DFT results

We ran MACE-MPA-0 (machine-learned potential) on Al5CoCu2Rh2 (Amm2) and found that its polycrystalline shear modulus in the Voigt-Reuss-Hill approximation is 66.40 GPa, its VRH-averaged elastic modulus E is 176.2 GPa, its isotropic Poisson ratio (VRH) is 0.327, its longitudinal acoustic velocity (polycrystalline average) is 6.197 km s⁻¹, its polycrystalline transverse sound velocity is 3.144 km s⁻¹ and its Debye characteristic temperature from elastic data is 445.9 K.

When Al2Co3Cu2 (R3m) is calculated with MACE-MPA-0 (machine-learned potential), the polycrystalline shear modulus in the Voigt-Reuss-Hill approximation is 59.35 GPa, the VRH-averaged elastic modulus E is 156.3 GPa, the elastic modulus C11 is 240.1 GPa, the elastic modulus C12 is 115.9 GPa, the elastic modulus C13 is 85.62 GPa and the elastic modulus C33 is 230.9 GPa.

We ran PET-OMAD-S (machine-learned potential) on CaMgAgAu4 (I-4m2) and found that its polycrystalline shear modulus in the Voigt-Reuss-Hill approximation is 29.05 GPa, its VRH-averaged elastic modulus E is 79.10 GPa, its elastic modulus C11 is 138.9 GPa, its elastic modulus C12 is 82.34 GPa, its elastic modulus C13 is 62.77 GPa and its elastic modulus C33 is 163.1 GPa.

We ran PET-MAD-S 1.6 (machine-learned potential) on CsFr3H4O4 (P1) and found that its polycrystalline shear modulus in the Voigt-Reuss-Hill approximation is 13.50 GPa, its VRH-averaged elastic modulus E is 33.31 GPa, its highest Gamma-point phonon wavenumber of the calculated cell is 3482 cm⁻¹, its mixing energy relative to FrHO and CsHO in the Cmc21 structure is 3.905 meV per atom, its isotropic Poisson ratio (VRH) is 0.234 and its longitudinal acoustic velocity (polycrystalline average) is 2.504 km s⁻¹.

When AlCr4Fe8Ga3 (P-43m) is calculated with MACE-MPA-0 (machine-learned potential), the polycrystalline shear modulus in the Voigt-Reuss-Hill approximation is 47.10 GPa, the VRH-averaged elastic modulus E is 127.2 GPa, the highest Gamma-point phonon wavenumber of the calculated cell is 330.5 cm⁻¹, the mixing energy relative to CrFe2Al and CrFe2Ga in the F-43m structure is 2.672 meV per atom and the isotropic Poisson ratio (VRH) is 0.350.

When Sc2MoO6 (P42/mnm) is calculated with MACE-MPA-0 (machine-learned potential), the polycrystalline shear modulus in the Voigt-Reuss-Hill approximation is 76.20 GPa, the VRH-averaged elastic modulus E is 200.6 GPa, the elastic modulus C11 is 224.6 GPa, the elastic modulus C12 is 159.4 GPa, the elastic modulus C13 is 129.1 GPa and the elastic modulus C33 is 380.8 GPa.

We ran SevenNet-l3i5 (machine-learned potential) on Ag5Co7Cu2 (P3m1) and found that its polycrystalline shear modulus in the Voigt-Reuss-Hill approximation is 40.40 GPa, its VRH-averaged elastic modulus E is 110.7 GPa, its elastic modulus C11 is 216.8 GPa, its elastic modulus C12 is 140.9 GPa, its elastic modulus C13 is 87.31 GPa and its elastic modulus C33 is 219.0 GPa.

When Cl3LiMn (R-3) is calculated with SevenNet-0 (machine-learned potential), the polycrystalline shear modulus in the Voigt-Reuss-Hill approximation is 5.75 GPa, the VRH-averaged elastic modulus E is 15.59 GPa, the elastic modulus C11 is 38.04 GPa, the elastic modulus C12 is 14.82 GPa, the elastic modulus C13 is 6.55 GPa and the elastic modulus C33 is 32.22 GPa.